First-principles data

| compound | case | theory | remark | isotropic HFCC of ²⁹Si [MHz] | axial spin-dipolar term b of the ²⁹Si A-tensor (A∥ = a_iso + 2b) [MHz] |
|---|---|---|---|---|---|
| silicon (Si) | pair made of the nitrogen interstitial and carbon at a substitutional site, charge 0, spin 1/2, about C1 symmetry, nucleus: Si with 4 Si at 2.32 to 2.41 Å, 2.37 Å from the atom with the most spin | HSE06 | the isotropic part lacks core polarization | -45.0 | -3.26 |
| 4H-silicon carbide | nickel interstitial, 4H polytype, charge +2, spin 1, about C3v symmetry, nucleus: Si with 4 C at 1.87 to 1.91 Å, 3.97 Å from the atom with the most spin, mean of 3 alike | PBEsol on HSE06 geometries | the isotropic part lacks core polarization | -11.9 | -3.12 |